Calculated properties

MgZr3N (Pm-3m) | N12 | ħω_p (directional average): 3.571 eV | orientation-averaged ρλ product: 17.26 10⁻¹⁶ Ω m² | Voigt-Reuss-Hill Poisson ratio ν_VRH: 0.237 | longitudinal sound speed in the polycrystalline material: 6.619 km s⁻¹ | polycrystalline shear wave velocity: 3.887 km s⁻¹ | Debye temperature from elastic constants: 490.0 K
ZrNaS₂ (R-3m) | OFR2 | theoretical energy gap: 0.00 eV
CaZn2In (P4/mmm), on the lattice of CaAu2In | PET-OMAD-S (machine-learned potential) | lowest zone-center optical phonon frequency (negative if imaginary): 37.37 1/cm
3R-MoSe₂, under uniaxial strain of +1.5% in the [11-20] direction | rev-vdW-DF2 | lowest zone-center optical phonon frequency (negative if imaginary): 163.9 1/cm
MgAl2SnO6 (R3) | TASK | electron effective mass m*: 0.47 m_0
MgCdAg2Sc2Te6 (P1) | DFT-LDA (remark: doubtful) | mh* (harmonic average over directions): 0.931 m_0
Mn₇Pd (Fm-3m), (001)-plane biaxial strain: -3% | DFT (PBEsol) (remark: doubtful) | mean density of states in a window of roughly ±0.2 eV centred on EF: 1.194 states/eV per atom | electron spin polarization in an energy window around EF: -0.11 % | largest local magnetic moment (spin contribution): 1.795 Bohr magnetons | elastic strain energy: -5.994 meV per atom | average in-plane normal stress (+ tensile, − compressive): -14.55 GPa
YHCl₂ (P6₃/mmc) | HSE06+D3(BJ) (remark: without LO-TO splitting) | highest phonon wavenumber at q = 0 (without LO–TO splitting): 1289 1/cm
InCu₄Au (F-43m) | TM | ΔEf: -0.04 eV per atom
AuSb (Fm-3m) | DFT (r2SCAN) | lattice parameter a: 5.700 angstrom | mass per unit volume: 11.43 g/cm^3 | nearest-neighbor distance averaged over all atoms: 2.850 angstrom
B2 GaCo (Pm-3m), under 9 GPa | hybrid DFT (HSE06) | theoretical energy gap: 0.00 eV
CdCuZn2 (P4/mmm) | AM05 (remark: doubtful) | Fermi-surface average of vF: 12.76 10⁵ m/s
CsLiS (R-3m) | PET-OMAD-S (machine-learned potential) | average volume per atom: 31.4 Å3/atom
Al₃NPAs (Imm2), (001)-plane biaxial strain: -3% | PBEsol on HSE06 bands+SOC (remark: doubtful) | directionally averaged electron mobility at 300 K: 1151 cm² V⁻¹ s⁻¹ | average electron mobility in the strained plane at 300 K: 972.3 cm² V⁻¹ s⁻¹ | out-of-plane electron mobility at 300 K under in-plane strain: 1509 cm² V⁻¹ s⁻¹ | hole mobility at 300 K averaged over x, y and z: 48.09 cm² V⁻¹ s⁻¹ | average μh in the strain plane at 300 K: 71.33 cm² V⁻¹ s⁻¹ | component of the hole mobility tensor normal to the strained plane at 300 K: 1.631 cm² V⁻¹ s⁻¹
Cs2TiTeO6 (Fm-3m) | DD-r2SCANH | theoretical Eg^dir: 2.264 eV | median optical transition energy E_med: 7.679 eV
Hg₇Se₆Te (R3m) | Stillinger-Weber (force field) (remark: without LO-TO splitting) | highest phonon wavenumber at q = 0 (without LO–TO splitting): 214 1/cm
Ge₄SSe₂Te (P4mm) | PET-MAD-S 1.6 (machine-learned potential) | average volume per atom: 23.5 Å3/atom
Cu₅Au₂Ag (Cmmm) | MS1 | average volume per atom: 13.4 Å3/atom
In₄Ag₂Ti (P4/mmm) | HISS | mean density of states in a window of roughly ±0.2 eV centred on EF: 0.303 states/eV per atom
CoNiZn2 (P4/mmm) | hybrid DFT (HSE06) | ΔEf: 0.05 eV per atom
Ti₄N₃ (Cmmm), under uniaxial strain of -2.25% in the [010] direction | hybrid DFT (HSE06) | average volume per atom: 10.5 Å3/atom
ZrNaPO₅ (C2/c) | DFT (PBEsol) | ΔEf: -2.77 eV per atom
Ga₃TeSe₂ (Cm), (001)-plane biaxial strain: -1% | HSE06+D3(BJ) | theoretical energy gap: 1.28 eV
Zn₆CdS₇ (R3m) | r2SCAN+rVV10 | electron effective mass m*: 0.19 m_0